Q: What does r2SCAN give for LuRuSi3 [Cmmm]?
A: The formation energy from the elements is -0.6 eV atom⁻¹.

Task: estimate the r²SCAN+rVV10 result for SrSn4Te5 [I4] (temperature: 300).
Answer: κ_ph ∥ c (300 K, BTE, r2SCAN) 1.18 W/(m·K)

Q: What does r2SCAN give for Pd₅TlTe₂ (palladium thallium telluride) [I4/mmm]?
A: The electrical resistivity at 300 K is 46 μΩ-cm.

Q: What does r2SCAN give for TaNb₉O (tantalum niobium oxide) [P4/mmm]?
A: The crystal density is 9.25 g/cm³, the E_compound − E_competing phases is 120 meV atom⁻¹, the E_coh per atom is 6.53 eV atom⁻¹ and the D(E_F) is 0.99 per eV per atom.

Q: What does r²SCAN+rVV10 give for AuGaSe2 [Ibam]?
A: The formation energy from the elements is -0.5 eV atom⁻¹.

Task: estimate the Boltzmann equation in the hybrid HSE06 result for Li₂YScGe₂ (lithium yttrium scandium germanide) [P-4m2] (temperature: 300).
Answer: directionally averaged HSE06 κ_L at 300 K 9.4 W/(m·K), lowest directional lattice thermal conductivity at 300 K from the Boltzmann transport equation with HSE06 7.88 W/(m·K), κ_ph anisotropy ratio (max/min, 300 K, HSE06-BTE) 1.29, average fractional linewidth Γ/ω at T = 300 K from the HSE06 phonon BTE 0.76 % and wave-like tunneling fraction of κ_L at 300 K from the Boltzmann transport equation with HSE06 0.52 %

Q: What does r2SCAN give for Ga₄As₂O₁₁ [P2₁/c]?
A: The volume is 13 Å³ per atom.

Q: What does r2SCAN give for Lu₄Ir₇As₆ (lutetium iridium arsenide) [Im-3m]?
A: The crystal density is 14.49 g/cm³, the E_compound − E_competing phases is 52 meV atom⁻¹, the E_coh per atom is 5.83 eV atom⁻¹ and the D(E_F) is 0.30 per eV per atom.

Q: What does r2SCAN give for Rb₇BaHfNb₇O₂₄ [R3m]?
A: The magnetization M is 0.0 μ_B/atom.

Q: What does r2SCAN give for the Dy-Ga compound DyGa₃ [R-3m]?
A: The r2SCAN plasma frequency is 3.75 eV, the r2SCAN square-wire resistivity ρ (w = 8 nm, T = 300 K) is 44.9 μΩ-cm, the phonon-limited resistivity at 77 K from the Ziman formula (r2SCAN) is 5.89 μΩ-cm, the Drude relaxation time at 300 K (r2SCAN) is 10.8 fs, the phonon-limited (1/ρ)(dρ/dT) at T = 300 K from r2SCAN is 0.352 % per K and the r2SCAN electrical resistivity anisotropy ratio (max/min) is 1.70.

Q: What does r²SCAN+rVV10 give for Cd₂ZnTe₃ (cadmium zinc telluride) [P4₂/mmc]?
A: The calculated VBM–CBM gap is 1.0 eV.

Q: What does HSE06 give for NaLuMg6S8 [R-3m]?
A: The calculated VBM–CBM gap is 3.8 eV.

Task: estimate the HSE06 result for Ag7Cd3Ga9Te20 [R3].
Answer: calculated VBM–CBM gap 1.6 eV

Task: estimate the r2SCAN result for LiZnSc7Ge4Mo12S42 [P3].
Answer: formation energy from the elements -1.2 eV atom⁻¹

Q: What does HSE06 give for GaAl4As5 [I-4]?
A: The calculated direct gap E_g^dir is 2.55 eV and the calculated E_gap with SO coupling is 1.96 eV.

Q: What does r2SCAN give for Be₁₀O₇N₂ [R3m]?
A: The shear modulus μ is 170 GPa and the Young's modulus of elasticity is 407 GPa.